Simulation summary

With r²SCAN+rVV10, we obtain for the reaction Si-CH3 + H2 → Si-H + CH4 of one molecule with one Si-CH3 bond in OSG (SiCOH) with one methyl group per three Si atoms (modeled as Si30C10O55H30) (molecule in place before attack on Si with 3 O and 1 C ligands, at one bond of length 1.83 Å selected for a low TS, leaving C attached to 3 H and 1 Si at 107°, 112° and 113° relative to the bond) (remark: the glass is a bond-switching model) a Bader charge of the attacked Si of 3.16 e, a Bader charge of the leaving C of -0.76 e, a Bader charge of the molecule's attacking H of 0.00 e and a Bader charge of the transferred H of 0.00 e.

With r²SCAN+rVV10, we obtain for the reaction Si-H + NH3 → Si-NH2 + H2 of one molecule with one Si-H bond in hydrogenated amorphous silicon nitride (a-SiN:H, 20 at.% H, Si44N62H26 supercell) (at one 1.48 Å bond picked for a low transition state, with the attacked Si bonded to H at 1.48, N at 1.72, N at 1.73 and N at 1.75 Å, and the leaving H to 1 Si, at the transition state) (remark: the glass is a bond-switching model; the highest of 2 saddles) a Bader charge of the attacked Si of 3.01 e, a Bader charge of the leaving H of -0.46 e, a Bader charge of the molecule's N of -1.48 e and a Bader charge of the transferred H of 0.46 e.

With r²SCAN+rVV10, we obtain for the reaction Si-CH3 + H2 → Si-H + CH4 of one molecule with one Si-CH3 bond in a-SiCN:H (39 at.% H, Si36N22C28H54) (at one 1.88 Å bond picked as typical, with the attacked Si bonded to 4 C, and the leaving C to 3 H and 1 Si at angles of 107°, 113° and 115° to the bond, with the molecule beside it, before it reacts) (remark: the glass is a bond-switching model) a Bader charge of the attacked Si of 2.78 e, a Bader charge of the leaving C of -0.76 e, a Bader charge of the molecule's attacking H of -0.01 e and a Bader charge of the transferred H of 0.01 e.

Calculations on the reaction Si-O + HF → Si-F + H-O of one molecule with one Si-O bond in amorphous Si42C10O64 cell representing H-free SiOC with 9 at.% C (at the TS for cleavage of one typical Si–O bond (length 1.63 Å, Si–O–Si angle 134°, Si center bound to 4 O, departing O to 2 Si)) with r²SCAN+rVV10 (remark: the glass is a bond-switching model; the attacked bond doesn't fully break) yield a Bader charge of the attacked Si of 3.26 e, a Bader charge of the leaving O of -1.59 e, a Bader charge of the molecule's F of -0.82 e and a Bader charge of the transferred H of 0.72 e.

With r²SCAN+rVV10, we obtain for the reaction Si-CH3 + HF → Si-F + CH4 of one molecule with one Si-CH3 bond in Si27C18O45H54 model of organosilicate glass (SiCOH) with a methyl-to-silicon ratio of 2:3 (at one 1.84 Å bond picked for a low product, with the attacked Si bonded to 3 O and 1 C, and the leaving C to 3 H and 1 Si at angles of 107°, 112° and 113° to the bond, with the molecule beside it, before it reacts) (remark: the glass is a bond-switching model) a Bader charge of the attacked Si of 3.16 e, a Bader charge of the leaving C of -0.76 e, a Bader charge of the molecule's F of -0.80 e and a Bader charge of the transferred H of 0.76 e.

With r²SCAN+rVV10, we obtain for the reaction Si-O + H2 → Si-H + H-O of one molecule with one Si-O bond in 7 at.% F-doped silica glass (SiOF) modeled as Si36F8O68 (at one 1.62 Å bond picked for a low transition state, with the attacked Si bonded to 1 F and 3 O, and the leaving O to 2 Si at an angle of 135° to the bond, in the product) (remark: the glass is a bond-switching model) a Bader charge of the attacked Si of 3.12 e, a Bader charge of the leaving O of -1.46 e, a Bader charge of the molecule's attacking H of -0.63 e and a Bader charge of the transferred H of 0.66 e.

Calculations on the reaction Si-O + H2S → Si-SH + H-O of one molecule with one Si-O bond in amorphous phase of SiO2 (for one 1.61 Å bond taken as typical, leaving O linking 2 Si at 158°, attacked Si 4-fold coordinated by O, before uptake of the gas molecule) with r²SCAN+rVV10 (remark: a learned potential made the glass) yield a Bader charge of the attacked Si of 3.27 e and a Bader charge of the leaving O of -1.64 e.

With r²SCAN+rVV10, we obtain for the reaction Si-O + HF → Si-F + H-O of one molecule with one Si-O bond in amorphous phase of MgSiO3 (at one 1.7 Å bond picked as typical, with the attacked Si bonded to 4 O, and the leaving O to 2 Si and 1 Mg at angles of 110° and 111° to the bond, at the transition state) (remark: a learned potential made the glass; other bonds change too) a Bader charge of the attacked Si of 3.19 e, a Bader charge of the leaving O of -1.57 e, a Bader charge of the molecule's F of -0.84 e and a Bader charge of the transferred H of 0.68 e.

Calculations on the reaction Si-C + H2 → Si-H + H-C of one molecule with one Si-C bond in amorphous SiC:H with a hydrogen content of 42 at.% (simulation cell Si40C44H60) (at one 1.94 Å bond picked for a low transition state, with the attacked Si bonded to 3 C and 1 Si, and the leaving C to 1 H and 3 Si at angles of 105°, 111° and 112° to the bond, in the product) with r²SCAN+rVV10 (remark: the glass is a bond-switching model) yield a Bader charge of the attacked Si of 2.10 e, a Bader charge of the leaving C of -1.41 e, a Bader charge of the molecule's attacking H of -0.66 e and a Bader charge of the transferred H of 0.05 e.